DFT results

## NH₂/TiN(100), clean surface, coverage 0.86 × 10¹⁴ cm⁻², molecular state
r²SCAN+rVV10 results
deformation energy of the surface: 0.78 eV
deformation energy of the adsorbate: 0.04 eV
interaction energy of the deformed adsorbate and surface: -3.78 eV
nonlocal dispersion term of the adsorption energy: -0.11 eV
zero-point energy change on adsorption: 0.13 eV
highest harmonic wavenumber of the adsorbate: 3610 cm-1

## gaseous ZrCp2(OMe)2
PBE0-D3(BJ) results
shortest Zr-C distance (centre to ligand): 2.542 Å
longest Zr-C distance (centre to ligand): 2.568 Å
Zr-O distance (centre to ligand): 1.948 Å
intrinsic atomic orbital charge on the central Zr: 1.45 e
Bader charge on the central Zr: 2.37 e

## bare CoSi2(111), ending in a Si-Co-Si trilayer, Hf atom (bonded to 4 Cl, and to Co and 2 Si of the surface) of intact adsorbed HfCl4, coverage 0.91 per nm²
PBEsol ΔSCF on r²SCAN+rVV10 geometries results
remark: its lab check passed, but had no case like this; its calibration, in a metal, may not carry over; at best metastable, as a reacted form is lower; less sure for a transition metal in a compound
core-level Hf 4f7/2 binding energy (from the Fermi level, calibrated to one measured line): 15.80 eV

## the gas-phase dissociative ionization e⁻ + Ni(C2Me2)(CO)3 → Ni(C2Me2)(CO)2 + CO⁺ + 2 e⁻, C2Me2: 2-butyne
r²SCAN-D4//ωB97X-D3(BJ) results
remark: not checked against measurements
thermochemical threshold energy at 0 K: 14.49 eV

## gaseous TaOF, name: fluorooxotantalum
r²SCAN-D4//ωB97X-D3(BJ) results
remark: not checked against measurements
vertical ionization energy: 8.21 eV
adiabatic ionization energy: 8.09 eV
vertical electron affinity: 1.40 eV
adiabatic electron affinity: 1.56 eV

## 2H-MoS₂ [P6₃/mmc], nearest-neighbor Hᵢ–Hᵢ pair, 2H polytype, at the measured lattice, charge 0, atom: S with 3 Mo at 2.38 to 2.40 Å, 2.2 Å from the defect
r²SCAN results
Bader charge of S (ground state): -0.63 e
change in the Bader charge of S (from the perfect crystal): -0.01 e

## bare Mo(110), full inhibitor layer of C6H6 (bound by C6H6 → C6H5* + ½ H2), 1.54 nm² cell, 2.6 molecules per nm²
r²SCAN+rVV10 results
mean length of the C-Mo bonds to the surface: 2.34 Å
mean Bader charge of a molecule's largest adsorbed fragment: -1.51 e
change in the cell's dipole moment from the uninhibited surface (positive if its positive end points outward): 1.09 e Å

## dissociative ionization of gaseous SnF₃Cl into SnF₃ + Cl⁺ + 2 e⁻ by electron impact
ωB97M-V//ωB97X-D3(BJ) results
remark: not checked against measurements
thermochemical threshold energy at 0 K: 16.53 eV

## amorphous 3:1:1 indium-gallium-zinc oxide, In atom (bonded to 5 O and 1 H; to 6 O without the defect; 1.94 Å from the defect) at interstitial H (charge -1; as H on metal; nearest metals Zn at 1.7 Å, In at 1.9 Å, In at 3.0 Å, In at 3.3 Å and Ga at 3.4 Å)
r²SCAN results
remark: not checked against measurements; a learned potential made the glass; usually not the lowest form at this charge; without the cell's charged background, about 0.2 eV higher per unit of positive charge; with the core hole its sign may differ
initial-state In 1s binding-energy shift (relative to its element's mean in the defect-free film): 0.27 eV
initial-state In 1s binding-energy shift (relative to the same atom without the defect): 0.26 eV

## gaseous ZnMe(nBu), name: butyl(methyl)zinc
ωB97M-V without VV10//ωB97X-D3(BJ) results
dipole moment: 0.23 D

## SiC [F4̄3m], P substituting for Si at an intrinsic stacking fault (ISF) on (111), charge state +1
r²SCAN (VASP) results
Bader charge of P (on the site nearest the fault plane): 2.1 e
shortest P-C distance (on the site nearest the fault plane): 1.820 Å
displacement of P off its site (on the site nearest the fault plane): 0.00 Å
Bader charge of P (far from the fault): 2.1 e
shortest P-C distance (far from the fault): 1.820 Å
displacement of P off its site (far from the fault): 0.00 Å

## MeOH adsorbed on bare Ir(111), coverage 0.98 per nm², intact
vdW-DF2 results
shortest bond from adsorbate O to surface Ir: 2.41 Å

## gas-phase reaction SiHMe(OEt)2 → Si(OEt)2 + CH4
transition-state theory on PBE0-D3(BJ) results
remark: not checked against measurements
log10 of the high-pressure rate constant in s⁻¹ (200 °C): -24.8
log10 of the high-pressure rate constant in s⁻¹ (300 °C): -18.2
log10 of the high-pressure rate constant in s⁻¹ (400 °C): -13.4

## scission of surface-bound RhCl(CO) into surface-bound RhCl and CO on the Al/Rh termination of RhAl(110)
RPBE//rev-vdW-DF2 results
remark: this method puts whole depositions too far uphill
reaction energy (each species adsorbed separately): 0.47 eV

## CH₃C adsorbed on Ru(0001), simulation cell of 1.02 nm² in the surface plane
RPBE//rev-vdW-DF2 results
mean formation energy per adsorbate (9.8 per nm², against CH4(g) and H2(g)): 2.15 eV
mean formation energy per adsorbate (10.8 per nm², against CH4(g) and H2(g)): 2.43 eV
mean formation energy per adsorbate (11.8 per nm², against CH4(g) and H2(g)): 2.69 eV

## calcium fluoride (CaF₂) [Fm3̄m], 1/2[11̄0](111) slip, slip between atomic layers separated by 1.57 Å
r²SCAN results
remark: not checked against measurements
unstable stacking fault energy (relaxed only along the normal): 978 mJ/m²
fraction of the slip at the energy's maximum (relaxed only along the normal): 0.5
greatest restoring stress (relaxed only along the normal): 12.19 GPa

## Ge(100)-(2×1):H,OH with one of each on every dimer and all OH along the same edge of the row, surface O atom (bonded to Ge, and to Hf of the adsorbate; 0.1 Å above the adsorbate-free surface's top heavy atom) beside the adsorbed product of the step O-H* + HfCl4 → O-HfCl3* + HCl, coverage 0.78 × 10¹⁴ cm⁻²
r²SCAN+rVV10 results
remark: the product may have lower forms
bond length O-Ge: 1.80 Å
bond length O-Hf (to the adsorbate): 1.90 Å

## amorphous In-Ga-Zn oxide (In:Ga:Zn = 10:1:1), In atom (bonded to 5 O; 3.63 Å from the defect) at an O vacancy (charge 0; the missing O was bonded to 3 In; nearest metals In at 1.8 Å, In at 2.3 Å, In at 2.3 Å, In at 3.1 Å and In at 3.6 Å)
LAK on r²SCAN geometries results
remark: such values missed their lab check, which had only other elements; a learned potential made the glass; it may ionize in a larger cell
quadrupole coupling C_Q of ¹¹⁵In: -125 MHz

## pair of neutral Zn and Ag atoms in vacuum, collision: head-on, energy: CM frame, electronic state: lowest found
scalar-relativistic Hartree-Fock results
remark: not checked against measurements
distance of closest approach (at 1 eV): 2.147 Å
distance of closest approach (at 3 eV): 1.907 Å
distance of closest approach (at 10 eV): 1.629 Å
distance of closest approach (at 30 eV): 1.377 Å
distance of closest approach (at 100 eV): 1.108 Å
distance of closest approach (at 300 eV): 0.856 Å

## vacancy-compensated Ba-doped Pca2₁ HfO₂, Ba on 3.12% of cation sites and vacancies on 1.56% of O sites, one Hf₃₁BaO₆₃ quasi-random supercell as a single-domain (001) film, equibiaxial strain of +2%, Voigt axes set with 1 on the long axis and 3 on the polarization vector counted from the fluorite structure
r²SCAN results
remark: not checked against measurements
piezoelectric constant e33: -2.34 C/m²
piezoelectric constant e31: -4.18 C/m²
piezoelectric constant e32: -2.38 C/m²
piezoelectric constant e15: -0.81 C/m²
piezoelectric constant e24: 0.20 C/m²

## hydroxylated rutile SnO2(110), with 4.7 terminal OH and 4.7 bridging OH per nm², after adsorbing 4.7 HCl per nm², 1.29 nm² cell
HSE06//r²SCAN+rVV10 results
remark: sensitive to the slab's thickness
highest occupied level of the slab's upper half (relative to vacuum): -8.43 eV
lowest unoccupied level of the slab's upper half (relative to vacuum): -5.67 eV

## the reaction SiHF* → SiF* + H* on Rh(211)
harmonic transition-state theory on optB88-vdW//rev-vdW-DF2 results
remark: the same calculation in rev-vdW-DF2 missed its lab check on barriers
log10 of the forward rate constant in s⁻¹ (200 °C): 11.0
log10 of the forward rate constant in s⁻¹ (300 °C): 11.3
log10 of the forward rate constant in s⁻¹ (400 °C): 11.5
log10 of the backward rate constant in s⁻¹ (300 °C, per site at unit coverages): 0.7

## gaseous Ir(Me-amd)(CO), Me-amd: N,N'-dimethylacetamidinate
ωB97X-D3(BJ) results
dipole moment: 4.71 D

## HF adsorbed on bare monoclinic HfO2(-111), coverage 0.76 per nm², reacted: split into F (on Hf) and H (on O), 1 F-H bond opened
r²SCAN+rVV10 results
nonlocal dispersion term of the adsorption energy: -0.13 eV